Calculated properties

orthorhombic Al2AgSrSi [Imm2], (100) face, d_slab = 6.3 Å; DFT-r2SCAN; surface energy 1.09 J/m²
rhombohedral CoIrLa6 [R-3], (10-10) face, d_slab = 5.9 Å; DFT-HSE06 (remark: doubtful: it includes the strain energy of another functional's geometry); surface energy 0.45 J/m²